Calculated properties

Formula; Case; Method; Remark; 0 K dissociation energy [eV]
gas-phase dissociation TiCl2(NMe2)2⁺ → TiCl2(NMe2) + NMe2⁺ (rearranged); -; ωB97M-V//ωB97X-D3(BJ); not checked against measurements; 0.81
gas-phase dissociation YH(tBu)2⁻ (rearranged) → YH(tBu)⁻ (rearranged) + tBu; -; ωB97M-V//ωB97X-D3(BJ); not checked against measurements; 2.25
the gas-phase dissociation Sn(allyl)Cl3⁺ → SnCl3 + allyl⁺; -; ωB97M-V//ωB97X-D3(BJ); not checked against measurements; 1.21
gas-phase dissociation Cr(C2Me2)(CO)4⁺ → Cr(C2Me2)(CO)3⁺ + CO; C2Me2: 2-butyne; ωB97M-V//ωB97X-D3(BJ); "not checked against measurements; far from the other functionals; a ground state's spin is unsure"; 0.65
gas-phase dissociation Sc(iPr)Cl2⁺ (rearranged) → ScCl2 + iPr⁺; -; ωB97M-V//ωB97X-D3(BJ); "not checked against measurements; unsure, as CCSD(T) disagrees"; 1.89
the gas-phase dissociation Fe(CO)3(NCMe)⁻ (rearranged) → Fe(CO)2(NCMe)⁻ + CO; NCMe: acetonitrile; ωB97M-V//ωB97X-D3(BJ); "not checked against measurements; the ion may have a lower form; spin-contaminated"; 1.19
gas-phase dissociation SnCl3(hfac)⁻ → SnCl2(hfac) + Cl⁻; hfac: hexafluoroacetylacetonato; ωB97M-V//ωB97X-D3(BJ); not checked against measurements; 2.70
gas-phase dissociation In(NH2)(NHtBu)2⁻ → In(NH2)(NHtBu) + NHtBu⁻; -; ωB97M-V//ωB97X-D3(BJ); not checked against measurements; 2.73
gas-phase dissociation CrCp(OH)⁻ → CrCp⁻ + OH; -; ωB97M-V//ωB97X-D3(BJ); not checked against measurements; 4.18
gas-phase dissociation SnH3(SMe)⁺ → SnH3 + SMe⁺ (rearranged); -; ωB97M-V//ωB97X-D3(BJ); not checked against measurements; 2.18
the gas-phase dissociation Fe(CO)5⁻ (in loosely held pieces) → Fe(CO)4⁻ + CO; -; ωB97M-V//ωB97X-D3(BJ); "not checked against measurements; the double hybrid and the other functionals disagree"; 0.09
gas-phase dissociation CrO2(OH)(OiPr)⁻ → CrO2(OH) + OiPr⁻; -; ωB97M-V//ωB97X-D3(BJ); "not checked against measurements; the double hybrid and the other functionals disagree"; 4.08
the gas-phase dissociation CoCp(PMe3)⁻ → CoCp⁻ + PMe3; -; ωB97M-V//ωB97X-D3(BJ); "not checked against measurements; a structure keeps a stray imaginary mode; more diffuse functions might bind the anion more; the ion is at best metastable; a dipole-bound anion wouldn't show in this basis"; 0.97
gas-phase dissociation Zr(OMe)4(NHMe2)⁺ (in loosely held pieces) → Zr(OMe)4 + HNMe2⁺; -; ωB97M-V//ωB97X-D3(BJ); "not checked against measurements; DFT may falsely share the charge between the ion's pieces"; 1.13
gas-phase dissociation TeMe(NiPr2)⁻ (in loosely held pieces) → Te(NiPr2) + CH3⁻; -; ωB97M-V//ωB97X-D3(BJ); not checked against measurements; 2.39
gas-phase dissociation NbO(OH)(OiPr)2⁺ → NbO(OiPr)2 + OH⁺; -; ωB97M-V//ωB97X-D3(BJ); not checked against measurements; 8.74